Formula & Case & Method & IAO net charge q(Cr) [e] & Total IAO charge on coordinated H3SiO4 [e] & IAO charge per coordinated H2O (avg.) [e] & IAO charge on the hydroxide ligand [e] & IAO charge on the most positive H [e] & Cr spin population \\
\hline
[Cr(H3SiO4)(OH)(H2O)4]⁺ dissolved in water & octahedral, quartet, ligand bound by 1 O, protonated at O ×3; ligand, in any protonation state: silicate & ωB97M-V/SMD//B3LYP-D4 with no outer waters & 1.54 & -0.65 & 0.16 & -0.53 & 0.443 & 2.89 \\